Relaxed structures from a DFT study of interstitial B at the Si core of the basal 90° Shockley partial in SiC (P63mc)

They can include metastable forms and reference structures, such as a clean host or a free molecule. Learned potentials proposed many of the starting structures, and made any amorphous part.

The defect in the dipole's cell (BC448Si448, charge -2, net moment 1 μB), relaxed in r2SCAN:
897
Lattice="19.5527 -20.1928 -1.5565 17.7566 20.1928 1.5522 0 0 12.3107" pbc="T T T"
Si 8.973 -2.388 -0.185
C 8.888 -5.506 -0.064
C 17.591 -17.964 -0.005
Si 19.374 -17.343 -0.003
C 19.461 -15.448 -0.007
Si 15.943 -14.794 -0.007
Si 21.245 -14.824 -0.009
C 15.975 -12.901 -0.009
C 21.286 -12.922 -0.013
Si 14.208 -12.274 -0.011
Si 19.513 -12.289 -0.011
Si 24.853 -12.308 -0.021
C 14.206 -10.398 -0.012
C 19.521 -10.396 -0.012
C 24.865 -10.4 -0.016
Si 12.429 -9.793 -0.016
Si 17.742 -9.766 -0.011
Si 23.082 -9.756 -0.014
Si 28.432 -9.755 -0.019
C 12.41 -7.916 -0.02
C 17.718 -7.873 -0.011
C 23.072 -7.849 -0.012
C 28.44 -7.831 -0.015
Si 8.882 -7.357 -0.037
Si 14.169 -7.284 -0.013
Si 19.488 -7.241 -0.01
Si 24.855 -7.197 -0.012
Si 30.231 -7.195 -0.02
C 14.127 -5.406 -0.01
C 19.432 -5.353 -0.009
C 24.821 -5.296 -0.011
C 30.257 -5.285 -0.024
Si 10.643 -4.889 -0.02
Si 5.408 -4.815 -0.022
Si 15.872 -4.749 -0.007
Si 21.2 -4.706 -0.011
Si 32.079 -4.685 -0.01
Si 26.614 -4.617 -0.005
C 10.651 -3.057 -0.01
C 5.492 -2.928 -0.018
C 15.769 -2.858 0
C 21.079 -2.814 -0.013
C 32.171 -2.792 -0.008
C 26.544 -2.714 0.017
Si 13.986 -2.255 0.003
Si 3.791 -2.24 0.012
Si 19.265 -2.2 -0.006
Si 24.667 -2.113 0
Si 30.378 -2.085 -0.009
C 13.78 -0.367 0.027
C 19.045 -0.316 -0.002
C 36.021 -0.304 0.006
C 30.752 -0.232 0.003
C 4.06 -0.347 0.075
Si 5.934 0.242 0.124
Si 11.989 0.228 0.07
Si 9.405 0.204 1.202
B 26.969 -0.097 1.329
C 8.072 -3.029 1.363
C 8.968 2.095 1.413
C 20.241 -17.98 1.539
C 22.124 -15.466 1.531
C 16.815 -15.428 1.532
Si 23.922 -14.851 1.522
Si 18.588 -14.808 1.53
C 13.329 -12.878 1.528
C 18.627 -12.911 1.528
C 23.955 -12.94 1.521
Si 16.859 -12.281 1.528
Si 22.179 -12.296 1.525
C 11.549 -10.41 1.524
C 16.861 -10.396 1.527
C 22.19 -10.397 1.526
C 27.539 -10.408 1.519
Si 9.772 -9.811 1.519
Si 15.084 -9.776 1.527
Si 20.408 -9.762 1.528
Si 25.759 -9.751 1.522
C 9.764 -7.944 1.508
C 15.061 -7.892 1.525
C 20.388 -7.863 1.528
C 25.759 -7.834 1.526
Si 11.528 -7.327 1.524
Si 16.823 -7.257 1.528
Si 22.166 -7.225 1.527
Si 27.545 -7.175 1.527
C 6.256 -5.458 1.515
C 11.507 -5.465 1.528
C 16.769 -5.372 1.531
C 22.114 -5.333 1.529
C 27.544 -5.262 1.532
Si 8.028 -4.879 1.456
Si 13.24 -4.788 1.528
Si 18.525 -4.726 1.53
Si 23.893 -4.674 1.527
Si 29.369 -4.627 1.522
C 2.892 -2.873 1.543
C 13.164 -2.897 1.541
C 18.407 -2.834 1.533
C 23.773 -2.783 1.526
C 29.419 -2.736 1.52
Si 6.373 -2.36 1.526
Si 11.394 -2.312 1.525
Si 16.608 -2.218 1.54
Si 21.942 -2.176 1.528
Si 33.114 -2.166 1.539
C 21.685 -0.296 1.524
C 33.397 -0.279 1.54
Si 19.894 0.324 1.534
Si 35.176 0.335 1.545
Si 25.142 0.416 1.524
C 14.379 2.178 1.549
C 19.723 2.218 1.538
C 24.946 2.305 1.546
Si 5.184 2.796 1.546
Si 10.752 2.758 1.514
Si 16.153 2.821 1.544
Si 21.476 2.856 1.536
Si 31.86 2.898 1.547
C 5.251 4.697 1.536
C 10.688 4.66 1.53
C 16.066 4.712 1.54
C 21.396 4.744 1.539
C 31.931 4.79 1.546
Si 7.057 5.309 1.508
Si 12.469 5.317 1.538
Si 17.838 5.353 1.539
Si 23.154 5.388 1.541
Si 28.426 5.448 1.546
C 7.078 7.23 1.525
C 12.443 7.227 1.539
C 17.796 7.249 1.54
C 23.118 7.274 1.54
C 28.424 7.321 1.543
Si 10.654 7.858 1.536
Si 16.013 7.87 1.54
Si 21.344 7.88 1.539
Si 26.651 7.908 1.542
C 10.657 9.773 1.539
C 16.006 9.764 1.542
C 21.329 9.761 1.539
C 26.643 9.774 1.534
Si 14.228 10.405 1.542
Si 19.559 10.393 1.541
Si 24.868 10.377 1.536
C 24.865 12.248 1.533
C 14.251 12.309 1.546
C 19.572 12.284 1.543
Si 16.038 12.931 1.546
Si 21.347 12.895 1.541
C 21.39 14.778 1.543
Si 27.565 -2.055 1.609
C 11.153 -0.422 1.591
C 1.354 -0.318 1.557
C 16.384 -0.332 1.557
Si 3.156 0.301 1.571
Si 14.567 0.284 1.582
Si 29.933 0.417 1.568
C 3.359 2.193 1.554
C 30.087 2.321 1.554
Si 26.697 2.899 1.564
C 26.677 4.802 1.559
C 16.096 14.823 1.551
Si 17.89 15.449 1.551
C 18.009 17.345 1.559
Si 16.256 17.995 1.559
C 6.747 -0.524 1.76
C 28.278 -0.278 2.117
C 8.278 -0.528 2.472
Si 8.808 -2.359 2.905
Si 8.881 -7.343 3.042
C 8.877 -5.481 3.018
Si 10.616 -4.833 3.048
Si 7.942 2.72 2.972
C 7.955 4.642 3.026
C 17.586 -17.962 3.074
Si 19.371 -17.342 3.075
C 19.459 -15.447 3.071
Si 15.955 -14.779 3.071
Si 21.243 -14.823 3.068
C 15.981 -12.892 3.069
C 21.284 -12.921 3.065
Si 14.209 -12.279 3.069
Si 19.512 -12.288 3.067
Si 24.855 -12.31 3.057
C 14.207 -10.403 3.066
C 19.52 -10.396 3.067
C 24.866 -10.401 3.062
Si 12.431 -9.797 3.062
Si 17.741 -9.767 3.067
Si 23.083 -9.757 3.065
Si 28.432 -9.753 3.06
C 12.417 -7.926 3.058
C 17.717 -7.874 3.067
C 23.072 -7.85 3.066
C 28.44 -7.828 3.066
Si 14.172 -7.285 3.062
Si 19.487 -7.242 3.068
Si 24.855 -7.198 3.065
Si 30.23 -7.191 3.07
C 14.13 -5.407 3.063
C 19.43 -5.354 3.069
C 24.821 -5.298 3.067
C 30.255 -5.276 3.077
Si 5.409 -4.821 3.064
Si 15.872 -4.747 3.07
Si 21.197 -4.708 3.068
Si 32.078 -4.679 3.072
Si 26.61 -4.619 3.071
C 5.497 -2.942 3.073
C 10.574 -2.938 3.056
C 15.766 -2.854 3.077
C 21.074 -2.817 3.068
C 32.166 -2.787 3.082
C 26.53 -2.712 3.087
Si 3.786 -2.249 3.082
Si 13.977 -2.248 3.084
Si 19.262 -2.199 3.072
Si 24.655 -2.122 3.055
Si 30.37 -2.065 3.069
C 3.977 -0.351 3.114
C 13.694 -0.366 3.139
C 19.037 -0.316 3.069
C 24.292 -0.261 3.058
C 36.025 -0.302 3.091
C 30.838 -0.213 3.079
Si 5.767 0.239 3.148
Si 0.514 0.32 3.102
Si 17.243 0.31 3.083
Si 22.514 0.345 3.068
Si 32.576 0.368 3.081
C 6.071 2.13 3.069
C 11.66 2.12 3.085
C 17.066 2.204 3.079
C 22.35 2.24 3.077
C 32.723 2.266 3.086
Si 2.491 2.83 3.096
Si 13.452 2.783 3.088
Si 18.825 2.84 3.075
Si 24.089 2.897 3.078
Si 34.491 2.872 3.083
Si 29.29 2.999 3.1
C 13.376 4.681 3.079
C 18.739 4.728 3.076
C 24.034 4.781 3.084
C 29.307 4.858 3.087
Si 9.759 5.281 3.064
Si 15.157 5.335 3.08
Si 20.502 5.368 3.075
Si 25.792 5.421 3.082
Si 31.074 5.437 3.084
C 9.758 7.209 3.073
C 15.121 7.239 3.079
C 20.461 7.259 3.077
C 25.77 7.3 3.079
Si 7.978 7.866 3.067
Si 13.332 7.863 3.08
Si 18.684 7.875 3.078
Si 23.997 7.893 3.077
Si 29.309 7.914 3.08
C 13.331 9.768 3.081
C 18.671 9.763 3.079
C 23.983 9.764 3.075
Si 11.551 10.426 3.079
Si 16.898 10.399 3.081
Si 22.212 10.385 3.077
C 11.567 12.347 3.082
C 16.919 12.296 3.084
C 22.216 12.267 3.078
Si 18.699 12.916 3.083
Si 23.99 12.864 3.071
Si 13.364 12.958 3.084
C 18.755 14.806 3.087
C 13.411 14.852 3.088
Si 20.538 15.425 3.085
Si 15.219 15.47 3.09
C 15.333 17.365 3.096
Si 18.913 17.978 3.098
Si 11.819 0.219 3.186
C 27.553 2.371 3.164
Si 27.927 0.584 3.641
Si 8.34 0.213 4.294
C 8.058 -3.009 4.496
C 8.796 2.081 4.503
C 20.237 -17.979 4.614
Si 22.04 -17.36 4.614
C 22.123 -15.465 4.606
C 16.812 -15.432 4.611
Si 18.586 -14.81 4.611
Si 23.92 -14.849 4.598
C 13.323 -12.887 4.608
C 18.626 -12.913 4.607
C 23.955 -12.939 4.596
Si 16.857 -12.282 4.609
Si 22.179 -12.296 4.603
C 11.549 -10.409 4.601
C 16.86 -10.397 4.607
C 22.19 -10.396 4.604
C 27.539 -10.41 4.596
Si 9.772 -9.811 4.593
Si 15.083 -9.776 4.605
Si 20.408 -9.762 4.605
Si 25.76 -9.751 4.601
C 9.764 -7.945 4.581
C 15.06 -7.891 4.603
C 20.389 -7.863 4.606
C 25.759 -7.832 4.604
Si 11.527 -7.325 4.587
Si 16.822 -7.257 4.606
Si 22.166 -7.224 4.605
Si 27.544 -7.173 4.607
C 6.257 -5.464 4.596
C 11.505 -5.459 4.581
C 16.767 -5.371 4.608
C 22.116 -5.331 4.607
C 27.533 -5.25 4.617
Si 8.02 -4.871 4.555
Si 13.246 -4.799 4.603
Si 18.523 -4.727 4.608
Si 23.896 -4.672 4.607
Si 29.335 -4.588 4.608
C 2.895 -2.867 4.623
C 13.179 -2.918 4.612
C 18.404 -2.834 4.611
C 23.784 -2.78 4.608
C 29.331 -2.619 4.616
Si 11.414 -2.365 4.626
Si 6.377 -2.301 4.609
Si 16.608 -2.217 4.615
Si 21.937 -2.174 4.607
Si 33.124 -2.167 4.611
Si 27.364 -2.05 4.646
C 16.396 -0.331 4.621
C 21.65 -0.297 4.596
C 33.391 -0.278 4.629
Si 14.592 0.286 4.639
Si 19.872 0.324 4.609
Si 35.174 0.337 4.63
Si 25.071 0.38 4.602
Si 30.014 0.556 4.573
C 3.373 2.188 4.638
C 14.394 2.18 4.622
C 19.712 2.219 4.614
C 24.95 2.284 4.626
C 30.168 2.416 4.64
Si 10.683 2.685 4.598
Si 5.204 2.782 4.63
Si 16.159 2.824 4.619
Si 21.461 2.86 4.609
Si 31.909 2.945 4.63
C 10.655 4.62 4.609
C 5.259 4.687 4.616
C 16.07 4.714 4.617
C 21.39 4.748 4.614
C 26.658 4.842 4.638
C 31.952 4.82 4.624
Si 7.064 5.296 4.588
Si 12.452 5.297 4.615
Si 17.841 5.355 4.616
Si 23.144 5.404 4.611
Si 28.426 5.445 4.629
C 7.081 7.222 4.603
C 12.435 7.216 4.616
C 17.798 7.25 4.617
C 23.114 7.284 4.614
C 28.425 7.318 4.622
Si 10.652 7.859 4.612
Si 16.014 7.871 4.617
Si 21.341 7.884 4.615
Si 26.65 7.908 4.616
C 10.657 9.774 4.616
C 16.006 9.765 4.619
C 21.326 9.764 4.616
C 26.642 9.773 4.609
Si 14.229 10.407 4.619
Si 19.557 10.394 4.619
Si 24.868 10.38 4.612
C 14.251 12.312 4.622
C 19.571 12.284 4.621
C 24.866 12.253 4.609
Si 16.039 12.932 4.623
Si 21.345 12.895 4.618
C 16.097 14.824 4.626
C 21.389 14.777 4.621
Si 17.891 15.451 4.627
C 18.01 17.347 4.636
Si 16.256 17.996 4.636
C 6.596 -0.404 4.689
C 1.369 -0.318 4.65
Si 3.183 0.297 4.672
Si 26.666 2.98 4.655
C 11.023 -0.535 4.836
C 26.82 -0.237 4.819
C 9.482 -0.556 5.513
Si 8.973 -2.388 5.97
C 19.46 -15.45 6.149
Si 15.939 -14.799 6.149
Si 21.245 -14.825 6.147
C 15.972 -12.905 6.145
C 21.285 -12.922 6.143
Si 14.205 -12.278 6.145
Si 19.512 -12.289 6.145
Si 24.853 -12.309 6.135
C 14.204 -10.401 6.142
C 19.52 -10.397 6.144
C 24.865 -10.4 6.139
Si 12.428 -9.792 6.139
Si 17.741 -9.767 6.145
Si 23.083 -9.756 6.142
Si 28.433 -9.758 6.136
C 12.41 -7.916 6.134
C 17.717 -7.874 6.145
C 23.073 -7.848 6.144
C 28.443 -7.835 6.14
Si 8.882 -7.357 6.118
Si 14.169 -7.284 6.142
Si 19.487 -7.242 6.145
Si 24.857 -7.198 6.144
Si 30.233 -7.199 6.135
C 8.888 -5.506 6.091
C 14.127 -5.405 6.146
C 19.429 -5.353 6.147
C 24.824 -5.294 6.149
C 30.261 -5.288 6.131
Si 10.643 -4.889 6.135
Si 5.408 -4.815 6.133
Si 15.872 -4.748 6.148
Si 21.195 -4.708 6.146
Si 32.082 -4.684 6.144
C 10.651 -3.057 6.146
C 5.492 -2.928 6.137
C 21.068 -2.816 6.146
C 32.173 -2.786 6.145
Si 30.385 -2.096 6.137
C 24.21 -0.261 6.121
C 30.725 -0.218 6.135
Si 22.47 0.346 6.136
C 11.687 2.121 6.141
C 22.333 2.245 6.147
Si 7.953 2.723 6.091
Si 24.058 2.93 6.142
C 7.959 4.645 6.125
C 24.022 4.805 6.147
Si 9.76 5.285 6.143
Si 7.978 7.866 6.144
C 17.588 -17.965 6.153
Si 19.373 -17.344 6.154
Si 26.616 -4.617 6.173
C 15.77 -2.857 6.156
C 26.553 -2.696 6.222
Si 13.987 -2.254 6.158
Si 3.791 -2.24 6.168
Si 19.256 -2.198 6.151
Si 24.632 -2.116 6.165
C 13.781 -0.366 6.182
C 4.061 -0.347 6.231
C 19.028 -0.314 6.155
C 36.02 -0.303 6.167
Si 11.989 0.228 6.226
Si 0.503 0.321 6.177
Si 17.229 0.31 6.167
Si 32.531 0.367 6.153
C 6.102 2.139 6.185
C 17.061 2.203 6.161
C 32.717 2.259 6.169
C 27.502 2.364 6.206
Si 13.464 2.795 6.152
Si 18.821 2.839 6.156
Si 29.267 2.947 6.181
Si 34.489 2.867 6.168
C 13.381 4.688 6.154
C 18.738 4.728 6.156
C 29.292 4.826 6.171
Si 15.16 5.339 6.155
Si 20.501 5.369 6.154
Si 31.063 5.422 6.163
Si 25.777 5.451 6.162
C 9.759 7.211 6.15
C 15.123 7.24 6.156
C 20.461 7.26 6.155
C 25.764 7.319 6.156
Si 13.334 7.862 6.154
Si 18.683 7.876 6.156
Si 23.991 7.9 6.154
Si 29.309 7.917 6.158
C 13.333 9.766 6.156
C 18.671 9.764 6.158
C 23.98 9.77 6.152
Si 11.554 10.421 6.155
Si 16.898 10.399 6.158
Si 22.21 10.387 6.155
C 11.573 12.336 6.157
C 16.918 12.297 6.161
C 22.215 12.268 6.156
Si 18.698 12.918 6.161
Si 23.99 12.862 6.15
Si 13.366 12.956 6.161
C 18.754 14.807 6.165
C 13.416 14.851 6.164
Si 20.539 15.428 6.163
Si 15.222 15.47 6.166
C 15.338 17.365 6.172
Si 18.915 17.979 6.179
Si 5.934 0.242 6.28
Si 27.14 0.542 6.495
Si 9.405 0.204 7.357
C 8.072 -3.03 7.518
Si 8.028 -4.88 7.612
Si 25.062 0.533 7.582
C 8.968 2.095 7.568
C 20.239 -17.981 7.695
C 22.124 -15.467 7.687
C 16.809 -15.435 7.687
Si 23.921 -14.851 7.678
Si 18.584 -14.812 7.686
C 13.327 -12.882 7.684
C 18.624 -12.914 7.683
C 23.955 -12.94 7.676
Si 16.856 -12.284 7.683
Si 22.179 -12.296 7.681
C 11.549 -10.408 7.679
C 16.859 -10.399 7.682
C 22.19 -10.397 7.681
C 27.54 -10.411 7.674
Si 9.772 -9.811 7.676
Si 15.083 -9.777 7.681
Si 20.407 -9.763 7.683
Si 25.76 -9.753 7.678
C 9.763 -7.943 7.664
C 15.061 -7.893 7.68
C 20.388 -7.864 7.684
C 25.761 -7.835 7.681
Si 11.528 -7.327 7.679
Si 16.822 -7.257 7.683
Si 22.165 -7.226 7.683
Si 27.55 -7.186 7.682
C 6.256 -5.458 7.67
C 11.507 -5.465 7.683
C 16.768 -5.372 7.686
C 22.112 -5.334 7.685
C 27.557 -5.276 7.688
Si 13.24 -4.788 7.684
Si 18.523 -4.726 7.687
Si 23.888 -4.676 7.684
Si 29.385 -4.65 7.686
C 2.892 -2.873 7.698
C 13.165 -2.897 7.696
C 18.404 -2.834 7.691
C 23.758 -2.787 7.685
C 29.459 -2.76 7.691
Si 6.373 -2.36 7.682
Si 11.395 -2.312 7.681
Si 16.606 -2.217 7.698
Si 21.928 -2.175 7.686
Si 33.116 -2.169 7.695
Si 27.657 -2.093 7.717
C 11.153 -0.422 7.747
C 1.353 -0.318 7.713
C 16.383 -0.331 7.717
C 21.656 -0.295 7.683
C 28.191 -0.256 7.737
C 33.368 -0.279 7.696
Si 3.155 0.301 7.727
Si 14.567 0.284 7.739
Si 19.876 0.326 7.694
Si 35.163 0.335 7.702
Si 29.954 0.387 7.71
C 3.358 2.193 7.71
C 14.379 2.178 7.705
C 19.715 2.22 7.694
C 30.089 2.286 7.714
C 24.894 2.394 7.692
Si 5.184 2.796 7.701
Si 10.752 2.758 7.67
Si 16.153 2.821 7.7
Si 21.464 2.862 7.691
Si 31.859 2.888 7.709
Si 26.642 3.018 7.721
C 5.251 4.697 7.691
C 10.688 4.66 7.685
C 16.066 4.712 7.696
C 21.391 4.749 7.694
C 31.924 4.78 7.702
C 26.654 4.872 7.704
Si 7.057 5.309 7.663
Si 12.47 5.317 7.693
Si 17.839 5.353 7.696
Si 23.144 5.402 7.696
Si 28.424 5.458 7.703
C 7.078 7.229 7.68
C 12.444 7.227 7.694
C 17.797 7.25 7.696
C 23.115 7.284 7.694
C 28.424 7.327 7.696
Si 10.655 7.857 7.691
Si 16.013 7.87 7.696
Si 21.341 7.884 7.695
Si 26.649 7.916 7.694
C 10.658 9.773 7.694
C 16.006 9.764 7.697
C 21.326 9.764 7.694
C 26.643 9.78 7.688
Si 14.228 10.405 7.697
Si 19.557 10.394 7.696
Si 24.866 10.38 7.691
C 24.864 12.249 7.688
C 14.251 12.31 7.699
C 19.571 12.285 7.699
Si 16.038 12.932 7.701
Si 21.346 12.897 7.696
C 16.096 14.824 7.705
C 21.389 14.779 7.698
Si 17.89 15.45 7.705
C 18.008 17.345 7.714
Si 16.255 17.996 7.713
C 6.747 -0.524 7.915
C 8.278 -0.528 8.627
Si 8.808 -2.359 9.061
C 24.325 -0.239 9.15
Si 7.942 2.719 9.127
C 17.582 -17.965 9.229
Si 19.367 -17.343 9.23
C 19.456 -15.449 9.225
Si 15.946 -14.788 9.226
Si 21.242 -14.824 9.223
C 15.978 -12.898 9.224
C 21.284 -12.922 9.22
Si 14.209 -12.278 9.223
Si 19.511 -12.29 9.222
Si 24.855 -12.311 9.212
C 14.207 -10.402 9.22
C 19.519 -10.397 9.222
C 24.866 -10.401 9.217
Si 12.431 -9.797 9.218
Si 17.74 -9.768 9.222
Si 23.084 -9.756 9.22
Si 28.433 -9.758 9.215
C 12.416 -7.926 9.213
C 17.717 -7.875 9.222
C 23.073 -7.848 9.221
C 28.443 -7.837 9.221
Si 8.881 -7.344 9.199
Si 14.171 -7.285 9.217
Si 19.487 -7.242 9.223
Si 24.857 -7.198 9.22
Si 30.233 -7.2 9.228
C 8.877 -5.481 9.174
C 14.13 -5.407 9.219
C 19.43 -5.354 9.225
C 24.826 -5.295 9.218
C 30.263 -5.289 9.237
Si 5.409 -4.821 9.22
Si 10.616 -4.834 9.204
Si 15.871 -4.747 9.226
Si 21.196 -4.707 9.224
Si 32.086 -4.692 9.231
Si 26.619 -4.621 9.21
C 5.497 -2.942 9.229
C 10.574 -2.938 9.211
C 15.765 -2.854 9.233
C 21.071 -2.816 9.227
C 32.185 -2.803 9.241
C 26.56 -2.705 9.186
Si 3.786 -2.25 9.238
Si 13.977 -2.248 9.241
Si 19.261 -2.199 9.231
Si 24.665 -2.112 9.19
Si 30.408 -2.098 9.242
C 19.04 -0.315 9.235
C 36.017 -0.303 9.244
Si 17.245 0.31 9.244
Si 22.526 0.352 9.199
C 6.071 2.13 9.224
C 11.661 2.12 9.241
C 17.067 2.204 9.238
C 22.343 2.246 9.23
C 32.711 2.251 9.244
C 27.506 2.423 9.234
Si 13.452 2.783 9.244
Si 18.826 2.84 9.235
Si 24.065 2.931 9.244
Si 34.481 2.864 9.242
C 7.956 4.642 9.181
C 13.376 4.681 9.234
C 18.74 4.729 9.234
C 24.025 4.807 9.244
C 29.301 4.847 9.235
Si 9.759 5.281 9.219
Si 15.157 5.335 9.236
Si 20.504 5.369 9.235
Si 31.067 5.428 9.241
Si 25.777 5.458 9.242
C 9.759 7.208 9.228
C 15.121 7.238 9.235
C 20.462 7.26 9.234
C 25.764 7.324 9.234
Si 7.978 7.865 9.223
Si 13.333 7.862 9.235
Si 18.684 7.876 9.234
Si 23.991 7.902 9.235
Si 29.31 7.918 9.235
C 13.332 9.767 9.236
C 18.671 9.763 9.235
C 23.98 9.771 9.231
Si 11.552 10.423 9.234
Si 16.898 10.399 9.236
Si 22.21 10.388 9.233
C 11.569 12.344 9.237
C 16.918 12.296 9.239
C 22.215 12.269 9.234
Si 18.698 12.917 9.239
Si 23.989 12.865 9.227
Si 13.365 12.955 9.238
C 18.754 14.806 9.243
C 13.413 14.85 9.241
Si 20.538 15.426 9.24
Si 15.22 15.47 9.244
C 15.333 17.366 9.25
C 3.977 -0.351 9.269
C 13.694 -0.366 9.296
C 30.779 -0.248 9.252
Si 5.767 0.239 9.303
Si 11.819 0.219 9.342
Si 0.509 0.319 9.256
Si 32.531 0.353 9.251
Si 2.49 2.829 9.252
Si 29.271 2.973 9.251
Si 18.913 17.978 9.254
Si 27.838 0.588 9.361
Si 8.34 0.213 10.449
C 26.817 -0.235 10.597
C 9.764 -7.946 10.737
Si 11.527 -7.325 10.743
C 11.505 -5.459 10.736
Si 8.02 -4.871 10.71
C 8.057 -3.009 10.651
Si 25.11 0.397 10.716
C 8.796 2.081 10.658
Si 7.064 5.295 10.743
C 20.237 -17.979 10.768
Si 22.039 -17.36 10.769
C 22.123 -15.465 10.761
C 16.81 -15.434 10.766
Si 18.584 -14.812 10.765
Si 23.92 -14.849 10.752
C 13.329 -12.879 10.763
C 18.625 -12.913 10.762
C 23.955 -12.939 10.752
Si 16.857 -12.283 10.763
Si 22.179 -12.296 10.757
C 11.55 -10.41 10.757
C 16.86 -10.397 10.761
C 22.19 -10.397 10.758
C 27.539 -10.411 10.752
Si 9.773 -9.813 10.75
Si 15.083 -9.775 10.759
Si 20.408 -9.761 10.76
Si 25.76 -9.752 10.755
C 15.06 -7.89 10.758
C 20.39 -7.862 10.761
C 25.759 -7.833 10.759
Si 16.822 -7.257 10.761
Si 22.168 -7.222 10.76
Si 27.545 -7.176 10.758
C 6.257 -5.465 10.752
C 16.768 -5.372 10.764
C 22.12 -5.328 10.761
C 27.537 -5.257 10.759
Si 13.246 -4.799 10.758
Si 18.523 -4.727 10.764
Si 23.902 -4.665 10.758
Si 29.335 -4.591 10.761
C 2.894 -2.867 10.778
C 13.179 -2.919 10.768
C 18.405 -2.835 10.768
C 23.8 -2.768 10.75
C 29.337 -2.621 10.76
Si 11.413 -2.365 10.781
Si 6.377 -2.301 10.764
Si 16.609 -2.218 10.772
Si 21.953 -2.173 10.758
Si 33.126 -2.172 10.776
Si 27.364 -2.043 10.766
C 6.596 -0.404 10.844
C 1.368 -0.319 10.804
C 16.398 -0.332 10.78
C 21.697 -0.294 10.752
C 33.379 -0.284 10.782
Si 3.183 0.296 10.826
Si 14.592 0.286 10.796
Si 19.897 0.324 10.767
Si 35.162 0.335 10.783
Si 29.832 0.527 10.787
C 3.373 2.187 10.793
C 14.395 2.18 10.778
C 19.72 2.218 10.773
C 24.956 2.293 10.761
C 30.133 2.388 10.785
Si 10.683 2.685 10.753
Si 5.204 2.782 10.785
Si 16.161 2.824 10.776
Si 21.47 2.857 10.774
Si 31.879 2.918 10.784
Si 26.663 3.006 10.771
C 10.655 4.62 10.764
C 5.258 4.686 10.771
C 16.07 4.714 10.773
C 21.394 4.747 10.774
C 31.942 4.804 10.779
C 26.656 4.864 10.771
Si 12.452 5.297 10.77
Si 17.841 5.354 10.773
Si 23.149 5.403 10.781
Si 28.428 5.451 10.779
C 7.081 7.221 10.758
C 12.436 7.216 10.771
C 17.798 7.25 10.773
C 23.116 7.284 10.776
C 28.427 7.323 10.774
Si 10.653 7.857 10.768
Si 16.014 7.87 10.773
Si 21.342 7.884 10.774
Si 26.65 7.908 10.776
C 10.658 9.772 10.771
C 16.007 9.764 10.774
C 21.327 9.764 10.772
C 26.642 9.774 10.768
Si 14.229 10.406 10.774
Si 19.557 10.394 10.774
Si 24.868 10.38 10.769
C 14.251 12.31 10.777
C 19.57 12.284 10.777
C 24.866 12.253 10.765
Si 16.039 12.932 10.778
Si 21.345 12.895 10.774
C 16.097 14.824 10.782
C 21.389 14.777 10.777
Si 17.891 15.451 10.783
C 18.009 17.347 10.791
Si 16.255 17.995 10.792
C 11.022 -0.535 10.991
C 9.481 -0.556 11.669
Si 27.709 0.57 12.016
Si 7.953 2.723 12.246
C 24.309 -0.252 12.279
Si 0.503 0.321 12.33
Si 17.238 0.309 12.321
Si 22.535 0.345 12.296
Si 32.525 0.354 12.318
C 6.102 2.139 12.34
C 11.687 2.121 12.296
C 17.065 2.203 12.317
C 22.357 2.24 12.308
C 32.71 2.253 12.322
C 27.53 2.438 12.28
Si 13.464 2.795 12.307
Si 18.826 2.838 12.313
Si 24.098 2.895 12.313
Si 34.481 2.864 12.322
Si 29.276 2.982 12.313
C 7.959 4.645 12.28
C 13.381 4.688 12.309
C 18.739 4.727 12.312
C 24.038 4.781 12.312
C 29.307 4.855 12.322
Si 9.759 5.284 12.299
Si 15.16 5.338 12.31
Si 20.504 5.366 12.312
Si 25.795 5.422 12.329
Si 31.07 5.433 12.317
C 9.759 7.211 12.306
C 15.123 7.24 12.311
C 20.462 7.258 12.312
C 25.771 7.301 12.319
Si 7.978 7.866 12.3
Si 13.334 7.862 12.309
Si 18.684 7.875 12.312
Si 23.998 7.893 12.314
Si 29.31 7.914 12.314
C 13.333 9.765 12.312
C 18.671 9.763 12.313
C 23.983 9.765 12.309
Si 11.554 10.419 12.312
Si 16.898 10.399 12.314
Si 22.212 10.384 12.311
C 11.573 12.332 12.316
C 16.918 12.297 12.317
C 22.217 12.266 12.311
Si 18.699 12.917 12.316
Si 23.99 12.862 12.306
Si 13.367 12.952 12.318
C 13.418 14.845 12.323
C 18.754 14.807 12.32
Si 20.538 15.428 12.319
Si 15.223 15.468 12.323
C 15.34 17.362 12.33
Si 18.914 17.979 12.334
